Calculated properties

## regular O atom near the interface of SiO2 on Si0.75Ge0.25(001) strained to Si, 0.2 Å into the Si0.75Ge0.25 from interface 2, total charge +1, reaction: H in a bond of the channel → H on the interface's O
hybrid DFT (HSE06) results
remark: one path at one site in one model; more than one step, with one saddle converged; not checked against measurements
ΔE‡ (forward): 1.59 eV
back-reaction barrier, Eb,rev: 1.64 eV

## Ta₄N₅ [I4/m], substitutional Ir on the N site (Ir_N), most stable of the symmetry-inequivalent sites
optB86b-vdW on r²SCAN geometries results
remark: not checked against measurements
Ir impurity formation energy, referenced to bulk Ir and N₂: 4.20 eV

## the reactant complex of the gas-phase protolysis WOCl4 + PH3 → WO(PH2)Cl3 + HCl, singlet
ωB97M-V//ωB97X-D3(BJ) results
remark: not checked against measurements
relative enthalpy at 298 K (vs. separated reactants): -40.3 kJ mol⁻¹

## gallium zinc oxide (amorphous, 1 Ga per 2 Zn), Zn atom (neighbours O at 1.96, 2.07 and 2.09 Å; H at 1.82 Å; nearest metal Zn at 2.66 Å; 1.48 Å from the defect) at an O vacancy holding one H (charge 0; as H on metal; the missing O was bonded to 4 Zn; nearest metals Zn at 1.5 Å, Zn at 1.6 Å, Zn at 1.8 Å, Zn at 2.4 Å and Zn at 3.5 Å)
HSE06 on r²SCAN geometries results
remark: a learned potential made the glass; this form is never the stable one in HSE06
s contribution to the local spin moment in the PAW sphere: 0.019 electrons
p component of the local spin magnetization in the PAW sphere: 0.036 electrons
d component of the site-projected spin magnetisation (PAW sphere): 0.022 electrons

## hydroxylated (111) surface of bixbyite-type In₂O₃ with a bridging OH coverage of 3.4 nm⁻², C atom (in C4H13N2OSn; bonded to 3 H and N; one of 4 alike) of the adsorbed product of the step O-Sn(NMe2)3* + H2O → O-Sn(NMe2)2(OH)* + HNMe2 (earlier: Sn(NMe2)4 binds at O-H and loses NMe2 as HNMe2), adsorbed at an areal density of 0.56/nm²
PBEsol ΔSCF on r²SCAN+rVV10 geometries results
remark: its lab check passed, but had no case like this; the product may have lower forms
C 1s core-level binding energy (CLBE, from the surface's pre-adsorption vacuum level, aligned to one measured peak): 289.72 eV

## Si [Fd3̄m], Au_Si at the vacancy-type Frank partial, Burgers vector 1/3⟨111⟩, line along ⟨110⟩, fault plane (111), core structure: 5/7 ring, with every atom fourfold, one defect per 15.4 Å of line
HSE06 on r²SCAN geometries results
remark: the same calculation in r2SCAN missed its lab check
segregation energy from the bulk (charge state 0) to the dislocation core (charge state -1), Fermi level at mid-gap, sign chosen so that positive means attraction: 2.35 eV
Eb to the dislocation (q = 0, Eb > 0 attractive): 2.13 eV
Eb to the dislocation (q = -1, Eb > 0 attractive): 2.45 eV

## C at the coincidence interface of Ru(0001) with TiN(001), one solute atom per 1.01 nm², matched at 16:11 surface cells, rotated by 4.3°, TiN strained by 3.1% and -0.2%
DFT (r2SCAN) results
remark: not checked against measurements; an idealized interface, with no sites tried inside the TiN
segregation energy at the most stable site, relative to an interstitial site in bulk Ru (negative = favorable segregation): -1.04 eV

## wurtzite AlN, substitutional Sn on the Al site (Sn_Al), in the q = -1 charge state
r²SCAN + T-matrix results
remark: not checked against measurements; the defect's scattering is probably a little low; a charged defect's resonance can depend on the cell's size
lowest resonant phonon-scattering frequency, sharp or broad, from the scattering phase shifts: 2.4 THz

## gaseous Hf(SiH3)(NMe2)3⁺, doublet, cation of: tris(dimethylamido)(silyl)hafnium
ωB97X-D3(BJ) results
largest ∠N–Hf–Si: 115 deg

## β-Si3N4 [P63/m], vacancy of N next to interstitial H, on the N site with 3 Si neighbours at a mean 1.73 Å, net spin 1 μB at charge +1 and 0 μB at charge 0, in a metastable form at charge 0
DFT (r2SCAN) results
remark: one charge is never the lowest (negative U); this method missed its lab check
charge-state transition level (1+/0) referenced to the VBM: 1.28 eV
charge-state transition level (1+/0) under the CBM: 3.71 eV

## gallium zinc oxide (amorphous, 1 Ga per 1 Zn), Zn atom (bonded to 4 O; to 5 O without the defect; 2.04 Å from the defect) at an O vacancy (charge +2; the missing O was bonded to 2 Ga and 1 Zn; nearest metals Ga at 1.9 Å, Zn at 2.0 Å, Ga at 2.7 Å, Ga at 3.3 Å and Zn at 3.4 Å)
DFT (r2SCAN) results
remark: not checked against measurements; a learned potential made the glass; without the cell's charged background, about 0.2 eV higher per unit of positive charge; with the core hole its sign may differ
Zn 1s XPS binding energy shift (initial-state approximation) referenced to the mean of all Zn sites in the defect-free film: 0.54 eV
initial-state Zn 1s core-level binding energy shift relative to the same atom in the defect-free structure: 0.73 eV

## amorphous In-Ga oxide (In:Ga = 2:1), Ga atom (bonded to 5 O; 3.08 Å from the defect) at an O vacancy (charge +2; the missing O was bonded to 3 Ga; nearest metals Ga at 2.2 Å, Ga at 2.5 Å, Ga at 2.6 Å, Ga at 2.8 Å and Ga at 3.1 Å)
DFT (r2SCAN) results
remark: such values missed their lab check; a learned potential made the glass; the structure isn't a minimum in HSE06; the sign means little, as η is near 1
gallium-71 quadrupolar coupling C_Q: -22.2 MHz
quadrupolar asymmetry: 0.90

## a free-standing (11-20) film of 8 cation layers cut from hexagonal (P-3m1) La2O3, indexed on a 3.9 × 3.9 × 6.1 Å cell, with 4 H2O taken up on each face per 41 Å² cell
LDA on r²SCAN+rVV10 geometries results
remark: the same calculation in r2SCAN+rVV10 missed its lab check
specific surface energy (mean of both faces, relative to the crystal and free H2O at 0 K): -1.18 J/m^2
adsorption energy per H₂O relative to the bare film (negative if favorable): -1.549 eV

## Cu substituting for Co at the coincidence interface of Si-terminated CoSi2(111) with bcc Ta(110), most stable site, one solute atom per 1.22 nm², matched at 5:8 surface cells, rotated by 24.7°, Ta strained by 0.5% and -1.5%
DFT (r2SCAN) results
remark: an idealized interface, with no sites tried inside the Ta
nearest Si neighbour distance from the Cu solute: 2.39 Å
nearest Ta neighbour distance from the Cu solute: 2.80 Å
q_Bader of the Cu solute: -0.50 e
volume of the Voronoi polyhedron around the Cu solute: 13.6 Å³

## HCl-adsorbed InP(110) (surface density 8.2 HCl nm⁻², no preadsorbed species), periodic surface cell, 1.47 nm² in area
r²SCAN+rVV10 results
remark: a rebuilt layer, which a real surface needn't reach; from a provisional projection
bond-averaged ICOHP before surface treatment for the retained back bonds to phosphorus of a raised surface indium atom binding 3 added Cl: -5.06 eV
avg. intact In-P back-bond ICOHP (after modification, lifted surface In bonded to 3 added Cl): -5.18 eV

## bare (111)-oriented Ir, band of the C-H stretch of CH3 bonded to C (the higher in wavenumber of 2 such; one mode per cell) at the reacting site after the step Pt(MeCp)Me3 → Pt(MeCp)Me2* + Me*, computational cell 1.0 nm² in area
r²SCAN+rVV10 results
remark: such values missed their lab check in r2SCAN+rVV10; other bonds also changed, which the equation doesn't show; the product may have lower forms
harmonic frequency: 3042 cm^-1
Morse estimate of the anharmonic vibrational wave number: 2913 cm^-1
vibrational wavenumber in the harmonic approximation with hydrogen exchanged for deuterium: 2221 cm^-1

## a free-standing (111) film of 5 cation layers cut from cubic (Fm-3m) ZrO2, with 1 HF taken up on each face per 45 Å² cell
r²SCAN+rVV10 results
remark: not checked against measurements; the film left that phase as it relaxed, and what it became depends on the search
average metal–OH bond length of surface μ_2-OH: 2.31 Å
average q_Bader of surface OH bound to 2 cations: -0.72 e

## Al(CH₃CH(CH₂)CH₃)2(Cp)(a) → Al(CH₃CH(CH₂)CH₃)(Cp)(a) + CH₃CH(CH₂)CH₃(a) on aluminum-terminated Ni₂Al₃(101̄1)
harmonic transition-state theory on optB88-vdW//rev-vdW-DF2 results
remark: the same calculation in rev-vdW-DF2 missed its lab check on barriers
log10 of the site-normalized backward rate constant in s⁻¹ at unit coverages, 300 °C: 4.6
log10 of the reactive sticking coefficient at 300 °C: 0.0

## the transition state of the gas-phase abstraction Ir(Me-amd)(CO)2 + Cl → Ir(CH3NC(CH3)NCH2)(CO)2 + HCl, doublet path; Me-amd: N,N'-dimethylacetamidinate
ωB97X-D3(BJ) results
d(C–H) of the breaking bond: 1.20 Å
Mayer bond order (MBO) of the C–H bond being broken: 0.71
r_Cl–H (forming bond): 1.85 Å
Mayer bond order of the incipient Cl···H bond: 0.29

## gas-phase dissociative ionization e⁻ + Hf(NMe2)3(OEt) → Hf(NMe2)2(OEt) + NMe2⁺ (rearranged) + 2 e⁻
B2GP-PLYP-D3(BJ)//ωB97X-D3(BJ) results
remark: not checked against measurements
thermochemical threshold at 0 K: 9.88 eV

## CuAl₂ [I4/mcm], suspended (100)-oriented film, 0.8 nm in thickness,, atomic layers: 8, termination: Al on both faces, as-cut spacing to next Al layer: 1.09 Å, adsorbate: ordered H on top face, coverage: 3.5 atoms/nm², temperature: 300 K, transport direction: [001]
RPBE on rescaled r²SCAN geometries results
remark: not checked against measurements
Sharvin conductance per unit width with EF shifted by -0.2 eV: 7.64 G₀/nm
Sharvin conductance per unit width with EF shifted by -0.1 eV: 7.95 G₀/nm
Sharvin conductance per unit width with EF shifted by +0.1 eV: 7.25 G₀/nm
Sharvin conductance per unit width with EF shifted by +0.2 eV: 7.32 G₀/nm

## Mn substituting for Ti at the (113) twin boundary in C54 TiSi2, 2.79 solute atoms per nm², with a the shortest axis and c the longest
DFT (r2SCAN) results
nearest-neighbor Mn-Si distance (shortest): 2.30 Å
net atomic charge of the Mn solute from Bader analysis: -0.01 e
solute-induced expansion normal to the boundary (relative to the clean boundary): -0.05 Å

## gaseous GaCl2(NH2), name: amidodichlorogallium
binary-encounter-Bethe (BEB) theory on G0W0 levels//ωB97X-D3(BJ) results
remark: this method missed its lab check
peak total electron-impact ionisation cross-section: 11.8 Å²

## α-Al₂O₃, complex of substitutional Ge on the Al site and substitutional C on the O site (Ge_Al–C_O), charge +1, spin 1, about C1 symmetry, nucleus: Al with 5 O at 1.84 to 1.97 Å and 1 C at 1.98 Å, 1.98 Å from the atom with the most spin
r²SCAN on HSE06 geometries results
remark: the isotropic part lacks core polarization
²⁷Al isotropic hyperfine coupling constant: 12.5 MHz
²⁷Al dipolar hyperfine coupling b (A∥ = a_iso + 2b): 4.77 MHz

## reaction Cu(P(CH3)3)(Cp)* + H* → Cu(P(CH3)3)* + CpH* on Cu(111)
r²SCAN+rVV10//rev-vdW-DF2 results
remark: the same calculation in rev-vdW-DF2 missed its lab check; only an estimate, as no saddle converged
activation barrier from reactants adsorbed at infinite separation: 0.81 eV

## InGaZnO₄ [P2/m], complex of a Zn vacancy and substitutional N on the O site (V_Zn–N_O), ordered cation arrangement, O site bonded to 2 Ga and 2 Zn at 1.99 Å on average, net magnetization 2 μB (q = +1), 1 μB (q = 0)
hybrid DFT (HSE06) results
remark: one charge is never the lowest (negative U)
charge-state transition level (1+/0) referenced to the VBM: 2.33 eV
charge-state transition level (1+/0) under the CBM: 0.69 eV

## (101)-oriented alpha-cristobalite SiO₂ with a silanol number of 4.9 OH/nm2 (all single silanols), reaction O-Zr(NMe2)2(OH)* + H2O → O-Zr(NMe2)(OH)2* + HNMe2 (co-reactant's ligand exchange; following O-H* + Zr(NMe2)4 → O-Zr(NMe2)3* + HNMe2 and then O-Zr(NMe2)3* + H2O → O-Zr(NMe2)2(OH)* + HNMe2; the grafted Zr is bonded to one O and one OH of the surface), simulation box cross-sectional area: 1.63 nm2
transition-state theory on HSE06-D3(BJ)//r²SCAN+rVV10 results
remark: r2SCAN+rVV10 missed its lab check on barriers; a barrierless path may exist; a lower path may exist
log10 of the barrier-crossing rate in s⁻¹ per vacant site from the gas phase at 300 °C and 1 Torr: 4.8
log10 of the barrier-crossing rate in s⁻¹ per vacant site from the gas phase at 400 °C and 1 Torr: 4.4
log10 k for the surface reaction of the adsorbed reactant (k in s⁻¹, 100 °C): 8.6
log10 k for the surface reaction of the adsorbed reactant (k in s⁻¹, 200 °C): 9.5
log10 k for the surface reaction of the adsorbed reactant (k in s⁻¹, 300 °C): 10.1
log10 k for the surface reaction of the adsorbed reactant (k in s⁻¹, 400 °C): 10.5

## zincblende GaAs [F4̄3m], complex of a H interstitial and substitutional Mg on the Ga site (Hᵢ–Mg_Ga), ground-state structure at each charge state q
hybrid DFT (HSE06) results
relaxation volume in charge state 0: 16.5 Å³
(dE_f/dε_∥)_min over orientations, (001) biaxial strain, tension positive, q = 0: -91 meV/%
maximum dE_f/dε over defect orientations for biaxial tensile strain in the (001) plane, charge state 0: -75 meV/%
dE_f/dε for uniaxial stress ∥ [110] (ε > 0 in tension, q = 0, min. over orientations): -45 meV/%
maximum ∂E_form/∂ε over orientations, uniaxial tension along [110] with lateral relaxation, charge state 0: -28 meV/%

## reaction SiH3N(CH3)2* → N(CH3)2* + SiH3* on Si-terminated PtSi(011) (axes b < a < c) precovered with 15.8 Si per nm², slab area 1.58 × 10⁻¹⁴ cm² per cell
harmonic transition-state theory on optB88-vdW//rev-vdW-DF2 results
remark: the same calculation in rev-vdW-DF2 missed its lab check on clean surfaces' barriers; the surface itself rearranges; the search may have missed a lower arrangement of the layer; DFT didn't follow the whole path; may be too fast, as any rise to the separated fragments isn't counted
base-10 logarithm of the forward reaction rate constant in s⁻¹ at 200 °C: 9.1
base-10 logarithm of the forward reaction rate constant in s⁻¹ at 300 °C: 9.6
base-10 logarithm of the forward reaction rate constant in s⁻¹ at 400 °C: 10.0
log10 of the reactive sticking coefficient at 300 °C: 0.0

## bare rutile TiO2(110), ordered monolayer of the carboxylic acid C12H22O2 (R-COOH → RCOO* + H*, R = undec-10-enyl, H* on a surface anion), 5.23 molecules per nm², 2 per cell
r²SCAN+rVV10 on rev-vdW-DF2 geometries results
remark: this kind of calculation missed its lab check; sensitive to the slab's thickness; such changes were mostly too negative; not every molecule is bonded to the surface; protons moved, so the layer isn't quite the equation's product
work function shift relative to the uncoated surface, from the vacuum potential step in the absence of band bending: -1.57 eV

## reaction Ni(CH2CHCH2)(Cp)* → Ni(Cp)* + CH2CHCH2* on Al-terminated NiAl(100)
rev-vdW-DF2 results
remark: this method puts whole depositions too far uphill
reaction energy E_rxn, non-interacting separate adsorbates: -1.28 eV

## hydroxylated (111) surface of bixbyite-type Y₂O₃ with a bridging OH coverage of 3.1 nm⁻², C atom (in C2H5S; bonded to 3 H and C) of reacted EtSH (split into C2H5S (on Y) and H (on O)), adsorbed at an areal density of 0.52/nm²
HSE06 ΔSCF on r²SCAN+rVV10 geometries results
remark: not checked against measurements; other products may be lower
C 1s ΔBE vs. C bonded to 3 H and C in EtSH gas: -1.77 eV